Computed values

4H-silicon carbide (No. 186), Mg at the Si position, 4H structure, k site of the Si sublattice, defect charge -2, 1e20 defects per cm³, phonon-carrier scattering excluded, isotropic average
functional: PBEsol (partly with r²SCAN force constants) + T-matrix and Boltzmann transport
remark: the same calculation in r2SCAN missed its lab check on dopants that give free carriers; the defect's scattering is probably a little low
κL (300 K, defect IFC perturbation only): 278 W/(m K)

wurtzite aluminum nitride (No. 186), Mn at the Al position, q = -1, S = 5/2, n_def = 1×10²⁰ cm⁻³, without phonon–carrier scattering, orientational average
functional: HSE06 (partly with r²SCAN force constants) + T-matrix and Boltzmann transport
remark: the same calculation in r2SCAN missed its lab check on dopants that give free carriers; the defect's scattering is probably a little low; leaves out scattering by the defect's spin or reorientation
lattice contribution to thermal conductivity at room temperature including boundary scattering with Lb = 20 nm: 29.1 W/(m K)
lattice contribution to thermal conductivity at room temperature including boundary scattering with Lb = 100 nm: 60.6 W/(m K)
lattice contribution to thermal conductivity at room temperature including boundary scattering with Lb = 1000 nm: 103 W/(m K)

ZnInGaO4 (R3m), Mg on In's site, ordered model, charge +1, no free-carrier scattering, 1e20 defects/cm³, averaged over directions
functional: r²SCAN + T-matrix and Boltzmann transport
remark: this method missed its lab check on dopants that give free carriers; the defect's scattering is probably a little low; the real, disordered material conducts heat much less well
κL (300 K, defect IFC perturbation only): 18.9 W/(m K)

β-Si3N4 (P63/m), interstitial O, charge -2, no free-carrier scattering, 1e20 defects/cm³, averaged over directions
functional: PBEsol (partly with r²SCAN force constants) + T-matrix and Boltzmann transport
remark: the same calculation in r2SCAN missed its lab check on dopants that give free carriers; the defect's scattering is probably a little low; this method makes the pure crystal's conductivity far too high
lattice contribution to thermal conductivity at room temperature including boundary scattering with Lb = 20 nm: 16.9 W/(m K)
lattice contribution to thermal conductivity at room temperature including boundary scattering with Lb = 100 nm: 33.2 W/(m K)
lattice contribution to thermal conductivity at room temperature including boundary scattering with Lb = 1000 nm: 61.1 W/(m K)